First-principles data

Q: What does PET-OMat-S (machine-learned potential) give for Co3Ru3Ta2 in #47 (sheared by +4.5% between the [010] and [100] axes)?
A: The E_strain is 13.31 meV per atom and the stress in shear is 7.045 GPa.

Task: estimate the PET-OMAD-S+D3(BJ) (machine-learned potential) result for InSc3N4 in #166 (-4.5% strain applied along the [0001] axis).
Answer: E_strain 24.37 meV per atom and axial stress under uniaxial loading (tensile positive) -15.36 GPa

Task: estimate the PET-OMAD-S (machine-learned potential) result for CuZrSiAs in #129 (+2% biaxial strain parallel to (001), zero out-of-plane strain).
Answer: E_strain 11.72 meV per atom and average in-plane stress (σxx + σyy)/2 (tensile > 0) 5.750 GPa

Q: What does PET-OMAD-S (machine-learned potential) give for TiZrBa2O6 in #123 (+1% strain applied along the [001] axis)?
A: The E_strain is 1.050 meV per atom and the axial stress under uniaxial loading (tensile positive) is 2.457 GPa.

Task: estimate the PBE+D3 result for α-AlNaO2 in #166 (+2.4% biaxial strain parallel to (0001), zero out-of-plane strain).
Answer: E_strain 13.22 meV per atom and average in-plane stress (σxx + σyy)/2 (tensile > 0) 8.783 GPa

Q: What does PBEsol give for BaPd2PAs in P4/mmm (+1% biaxial strain in the (001) plane)?
A: The E_strain is 1.366 meV per atom and the average in-plane stress (σxx + σyy)/2 (tensile > 0) is 1.264 GPa.

Task: estimate the PET-OMat-S (machine-learned potential) result for D022 Al3Ti in #139 (-1.6% strain applied along the [110] axis).
Answer: E_strain 3.088 meV per atom and axial stress under uniaxial loading (tensile positive) -4.040 GPa

Task: estimate the r2SCAN result for SnGeSi2O8 in #5 (+1.5% biaxial strain parallel to (001)).
Answer: E_strain 0.829 meV per atom and average in-plane stress (σxx + σyy)/2 (tensile > 0) 0.578 GPa

Task: estimate the MACE-MPA-0 (machine-learned potential) result for orthorhombic PtSi (+1.2% biaxial strain parallel to (001)).
Answer: E_strain 3.211 meV per atom and average in-plane stress (σxx + σyy)/2 (tensile > 0) 2.741 GPa

Task: estimate the MACE-MPA-0 (machine-learned potential) result for MoSnO4 in #65 (+1.5% biaxial strain parallel to (001)).
Answer: E_strain 3.747 meV per atom and average in-plane stress (σxx + σyy)/2 (tensile > 0) 3.147 GPa

Task: estimate the PBEsol result for ZrHfO4 in #14 (+3% biaxial strain parallel to (001), zero out-of-plane strain) (remark: doubtful).
Answer: E_strain 30.18 meV per atom

Q: What does PBE give for tetragonal Zn3P2 (+0.8% strain applied along the [100] axis)?
A: The E_strain is 0.301 meV per atom and the axial stress under uniaxial loading (tensile positive) is 0.789 GPa.